Simulation summary

An ordered alloy with Cd on 1 of 8 In sites in InP [F-43m] (neutral In7CdP8 cell of symmetry F-43m, in shear on (111) along [11-2], other stresses relaxed) was studied in r2SCAN, where its distance between the Cd-P neighbours that the load stretches most (at 0% shear strain) equals 2.546 Å, its distance between the Cd-P neighbours that the load stretches most (at 1.4% shear strain) equals 2.545 Å, its distance between the Cd-P neighbours that the load stretches most (at 3.5% shear strain) equals 2.545 Å, its distance between the Cd-P neighbours that the load stretches most (at 7% shear strain) equals 2.546 Å, its distance between the Cd-P neighbours that the load stretches most (at 10.5% shear strain) equals 2.550 Å and its distance between the Cd-P neighbours that the load stretches most (at 14% shear strain) equals 2.557 Å.